{"compound": "TaNb₂Mo₈", "space_group": "C2/m", "method": "SevenNet-l3i5 (machine-learned potential)", "formation energy [eV per atom]": -0.13}
{"compound": "Sr₃Sb₂P", "space_group": "P6̄2m", "method": "DFT (PBEsol)", "formation energy [eV per atom]": -0.99}
{"compound": "CrWPt₆", "space_group": "P6̄m2", "method": "r2SCAN meta-GGA", "remark": "doubtful: two programs disagree under PBEsol", "formation energy [eV per atom]": -0.27}
{"compound": "Y₂CN₂O₂", "space_group": "P6₃/mmc", "method": "MS2", "formation energy [eV per atom]": -2.30}